- amorphous In-Zn oxide (In:Zn = 2:1), Zn atom (neighbours O at 1.93, 1.99 and 2.04 Å; H at 1.62 Å; nearest metal Zn at 2.81 Å; 1.62 Å from the defect) at an O vacancy holding one H (charge +1; as H on metal; the missing O was bonded to 2 In and 2 Zn; nearest metals Zn at 1.8 Å, Zn at 2.0 Å, In at 2.1 Å, In at 3.0 Å and In at 3.7 Å): DFT-r2SCAN (remark: not checked against measurements; a learned potential made the glass; includes a lasting rearrangement of the glass; without the cell's charged background, about 0.2 eV higher per unit of positive charge; with the core hole its sign may differ) initial-state Zn 1s core-level shift (CLS) from the mean Zn binding energy in the defect-free film 0.81 eV, Zn 1s BE shift (initial state only, same atom, defective minus pristine) 0.66 eV
- TaB₂ (tantalum diboride) (space group P6/mmm), Cl bound to the Ta vacancy, Cl neighboring 10 B and 2 Ta, vacancy creation included, reference states: Cl₂(g) for added Cl, elemental tantalum for removed Ta: PBEsol on rescaled r2SCAN geometries (remark: not checked against measurements; the real crystal is probably full of vacancies, unlike this ideal one) dissolution energy neglecting zero-point vibrations 6.71 eV, ZPE-corrected solution energy (ZPE from r2SCAN) 6.75 eV
- reaction Cu(P(CH3)3)(acac)(g) + 2 [AlH(CH3)2]2(g) → CuAl(s) + Al(acac)(CH3)2(g) + 2 Al(CH3)3(g) + P(CH3)3(g) + 2 H2(g), acac: acetylacetonate: rev-vdW-DF2 (remark: this method missed its lab check, putting depositions too far uphill) reaction energy without zero-point or thermal corrections -1.48 eV, reaction free energy at 200 °C with each gas at 1 bar -3.51 eV, reaction free energy at 300 °C with each gas at 1 bar -3.89 eV, reaction free energy at 400 °C with each gas at 1 bar -4.28 eV
- HfSiO₄ (hafnium(IV) silicate) (space group I4₁/amd), point defect Y_{Hf}, charge 0, spin 1/2, about C1 symmetry, nucleus: Si with 4 O at 1.60 to 1.66 Å, 1.66 Å from the atom with the most spin: PBEsol on HSE06 geometries (remark: the defect's images may have set the spin's place) Voronoi atomic spin population ρ -0.005 electrons